Calculated properties

Bi2Hf6Mn (P-62m) by r²SCAN -> electrons per atom (filled shells, Bi 6p) 3.6, band centre from the Fermi level (filled shells, Bi 6p) -3.88 eV
La2ScIn (I4/mmm) by r²SCAN -> electrons per atom (filled shells, La 5d) 2.5, band centre from the Fermi level (filled shells, La 5d) -1.22 eV, electrons per atom (filled shells, La 4f) 0.1, band centre from the Fermi level (filled shells, La 4f) -0.75 eV, electrons per atom (filled shells, Sc 3d) 1.5, band centre from the Fermi level (filled shells, Sc 3d) -0.88 eV
Y2Cu4ZnGe3 (P-4m2) by r²SCAN -> electrons per atom (filled shells, Ge 4s) 1.5, band centre from the Fermi level (filled shells, Ge 4s) -9.15 eV, electrons per atom (filled shells, Ge 4p) 3.5, band centre from the Fermi level (filled shells, Ge 4p) -3.24 eV
ordered Hf0.25Zr0.75Al2 (P3m1) by r²SCAN -> electrons per atom (filled shells, Hf 5d) 3.2, band centre from the Fermi level (filled shells, Hf 5d) -1.87 eV, electrons per atom (filled shells, Zr 4d) 3.2, band centre from the Fermi level (filled shells, Zr 4d) -1.74 eV, electrons per atom (filled shells, Al 3p) 2.3, band centre from the Fermi level (filled shells, Al 3p) -3.76 eV
VTe2 (C2/m) by r²SCAN+rVV10 -> electrons per atom (filled shells, V 3d) 3.9, band centre from the Fermi level (filled shells, V 3d) -1.81 eV, electrons per atom (filled shells, Te 5s) 1.9, band centre from the Fermi level (filled shells, Te 5s) -11.17 eV, electrons per atom (filled shells, Te 5p) 4.3, band centre from the Fermi level (filled shells, Te 5p) -2.82 eV
IrMgTaZn (F-43m) by r²SCAN -> electrons per atom (filled shells, Ta 5d) 4.5, band centre from the valence band top (filled shells, Ta 5d) -2.63 eV, electrons per atom (filled shells, Ir 5d) 8.1, band centre from the valence band top (filled shells, Ir 5d) -3.34 eV, electrons per atom (filled shells, Zn 3d) 9.9, band centre from the valence band top (filled shells, Zn 3d) -7.71 eV
CNb2Sn MAX phase by r²SCAN -> electrons per atom (filled shells, C 2p) 3.2, band centre from the Fermi level (filled shells, C 2p) -4.73 eV
BiKO6RaTe (P4/nmm) by r²SCAN -> electrons per atom (filled shells, K 3p) 6.0, band centre from the valence band top (filled shells, K 3p) -12.29 eV, electrons per atom (filled shells, Bi 6s) 1.7, band centre from the valence band top (filled shells, Bi 6s) -7.92 eV, electrons per atom (filled shells, Bi 6p) 1.2, band centre from the valence band top (filled shells, Bi 6p) -4.56 eV